Simulation summary

PBEsol ΔSCF on r2SCAN+rVV10 geometries run on bare (101) surface of anatase TiO2, surface Ti atom (bonded to 5 O, and to S of the adsorbate; 0.7 Å below the adsorbate-free surface's top heavy atom) beside intact adsorbed EtSH, adsorbate coverage of 0.86 per nm² (remark: its lab check passed, but had no case like this; less sure for a transition metal in a compound) finished: Ti 2p3/2 binding energy shift relative to the substrate peak = -0.10 eV
PBEsol ΔSCF on r2SCAN+rVV10 geometries run on pristine TiN(100), surface Ti atom (bonded to 5 N, and to C of the adsorbate; level with the adsorbate-free surface's top heavy atom) beside the adsorbed product of the step CoCp(CO)2 → Co(C5H5)(CO)* + CO*, adsorbate coverage of 0.86 per nm² (remark: its lab check passed, but had no case like this; the product may have lower forms) finished: Ti 2p3/2 binding energy shift relative to the substrate peak = -0.06 eV